Calculations on gaseous SiHF3 (name: trifluorosilane) with binary-encounter-Bethe (BEB) theory on G0W0 levels//ωB97X-D3(BJ) (remark: not checked against measurements) yield a total ionisation cross section σ_ion for 200 eV electrons of 5.41 Å², a total ionisation cross section σ_ion for 500 eV electrons of 3.55 Å² and a total ionisation cross section σ_ion for 1000 eV electrons of 2.25 Å².

Calculations on gaseous RhF4 (name: rhodium tetrafluoride) with binary-encounter-Bethe (BEB) theory on G0W0 levels//ωB97X-D3(BJ) (remark: not checked against measurements) yield a total ionisation cross section σ_ion for 200 eV electrons of 8.60 Å², a total ionisation cross section σ_ion for 500 eV electrons of 5.73 Å² and a total ionisation cross section σ_ion for 1000 eV electrons of 3.66 Å².

Calculations on gaseous SF3Cl (name: chlorotrifluorosulfur) with binary-encounter-Bethe (BEB) theory on G0W0 levels//ωB97X-D3(BJ) (remark: not checked against measurements) yield a total ionisation cross section σ_ion for 200 eV electrons of 8.16 Å², a total ionisation cross section σ_ion for 500 eV electrons of 5.18 Å² and a total ionisation cross section σ_ion for 1000 eV electrons of 3.24 Å².